PBEsol predicts that zinc-blende GeSi (space group F-43m) (pressurized to 3 GPa) has an atomic volume of 21 Å^3/atom.